| Compound | Case | Functional | Result |
|---|---|---|---|
| lanthanum- and hydrogen-doped tetragonal Hf0.5Zr0.5O2 (space group P42/nmc) with La on 6.25% of the cation sites and H on 3.12% of the anion sites | stress-free, one quasi-random Hf15Zr15La2O62H2 cell | r2SCAN+rVV10 | effective coordination number of La 7.7; average bond length of La 2.399 Å; effective coordination number of Hf 6.3; average bond length of Hf 2.126 Å; effective coordination number of Zr 6.8; average bond length of Zr 2.156 Å |
| ZrO2 (polar orthorhombic Pca2₁) doped with La on 6.25% of the cation sublattice and charge-balanced by vacancies on 1.56% of O sites | clamped to the polar phase's (111) plane at 0% biaxial strain, in its own lowest orientation, one quasi-random Zr30La2O63 cell | r2SCAN+rVV10 | effective coordination number of La 6.6; average bond length of La 2.396 Å; effective coordination number of Zr 6.6; average bond length of Zr 2.144 Å; effective coordination number of O 3.3; average bond length of O 2.149 Å |